## SiC3 in Imm2, No. 44
PET-OMat-S (machine-learned potential) results
volume: 8.2 A^3/atom